Computed values

DFT-r2SCAN predicts that chromium replacing zinc in zinc-blende ZnS (net spin 4 μB at charge 0 and 5 μB at charge -1) (remark: this method missed its lab check) has an acceptor ionization energy (-/0) of 2.11 eV and a charge-state transition level (-/0) under the CBM of 0.60 eV. As measured, ZnS (phase not stated) has a defect level above the valence band of 2.78 eV (for Cr, single acceptor (0/-), optical value).

r2SCAN on HSE06 geometries predicts that F on O's site next to Mg on Hf's site in monoclinic HfO2 (space group P21/c) (charge 0, spin 1/2, on the O site with 3 Hf at a mean 2.08 Å, about C1 symmetry, nucleus: Mg with 1 F at 2.07 Å and 6 O at 2.13 to 2.40 Å, part of the defect, 2.17 Å from the atom with the most spin) (remark: this charge is never the stable one; the isotropic part lacks core polarization) has an isotropic HFCC of magnesium-25 of 2.10 MHz and a b(²⁵Mg) = (A∥ − a)/2 of -0.21 MHz.